Computed values

* orthorhombic W$_{5}$NbAl$_{2}$ (space group #65): GGA-PBEsol bulk modulus K 240 GPa
* monoclinic ZnCu$_{2}$SiS$_{2}$Te$_{2}$ (space group #5): HSE12s computed E$_{gap}$ 1.92 eV
* orthorhombic MnCuSrGe$_{2}$ (space group #22), ordered F222 structure: r²SCAN (remark: not the ground state) DOS near E$_{F}$ (about ±0.4 eV) 0.308 states/eV per atom, spin polarisation in the vicinity of the Fermi level 12.05 %, maximum site-projected spin moment 3.967 μ_B
* tetragonal GaFe$_{5}$Mn$_{2}$ (space group #139): GGA-PBEsol lowest optical-branch frequency at the BZ center (negative for an imaginary mode) 168.6 cm-1
* orthorhombic Pd$_{2}$Nb (space group #71), P = 9 GPa: r²SCAN-L DOS near E$_{F}$ (about ±0.2 eV) 0.594 states/eV per atom, mean carrier speed at the Fermi energy 5.692 10⁵ m/s
* cubic GaMn$_{2}$S$_{4}$ (space group #227): GGA-PBEsol (remark: not the ground state; doubtful: the run may have ended in a false, metastable or unconverged electronic or spin state) Voigt–Reuss–Hill shear modulus 25.53 GPa, modulus of elasticity (Hill average) 21.33 GPa, single-crystal elastic constant C11 22.06 GPa, single-crystal elastic constant C12 -6.10 GPa
* orthorhombic Ni$_{4}$Au (space group #71): MACE-MPA-0 (machine-learned potential) Voigt–Reuss–Hill shear modulus 66.40 GPa, modulus of elasticity (Hill average) 177.2 GPa, Poisson's ratio (Voigt–Reuss–Hill average) 0.334, polycrystalline longitudinal sound velocity 4.801 km/s, transverse sound velocity v$_{t}$ of the polycrystalline aggregate 2.396 km/s, Debye temperature from elastic constants 345.8 K
* monoclinic Ru$_{2}$V$_{3}$ (space group #12): MACE-MPA-0 (machine-learned potential) ΔH$_{f}$ -0.26 eV atom⁻¹
* trigonal Cd$_{3}$Au$_{4}$Nb$_{2}$ (space group #164): HSEsol DOS near E$_{F}$ (about ±0.2 eV) 0.419 states/eV per atom
* CaRuSi3 (space group Cmmm): PET-OMat-S (machine-learned potential) (remark: without LO-TO splitting) highest Γ-point phonon frequency 464 cm-1
* triclinic C$_{23}$H$_{6}$F$_{10}$O$_{2}$S$_{2}$ (space group #2), P = 1 GPa: rVV10 (remark: doubtful) average electron effective mass 5.88 m_0
* monoclinic SnBePAs (space group #9): GGA-PBEsol mean atomic volume 20.7 Å3/atom
* trigonal GaAl$_{2}$Fe$_{3}$ (space group #164): DFT-LDA DOS near E$_{F}$ (about ±0.2 eV) 1.091 states/eV per atom, spin polarisation in the vicinity of the Fermi level -62.59 %, Voigt–Reuss–Hill shear modulus 112.8 GPa, modulus of elasticity (Hill average) 286.5 GPa, single-crystal elastic constant C11 389.2 GPa, single-crystal elastic constant C12 132.7 GPa
* orthorhombic Mo$_{2}$VRuN$_{2}$ (space group #38): HISS computed E$_{gap}$ 0.00 eV
* Cu4InGaAl2S8 (space group Amm2), -1% uniaxial strain along [100]: GGA-PBEsol mean atomic volume 18.8 Å3/atom
* Mo3S4Se2 (space group Cm), +3% biaxial strain in the (001) plane: HSE06+D3 mean atomic volume 19.0 Å3/atom